Simulation summary

r2SCAN with semicore states gives an O atom (bonded to 1 Ga and 2 Zn at 1.84 to 2.01 Å) in a-InGaZnO4 (low density, 5.24 g/cc) (defect-free, quenched sample 2) (remark: such values missed their lab check; a learned potential made the glass) an oxygen-17 quadrupolar coupling C_Q of 3.85 MHz.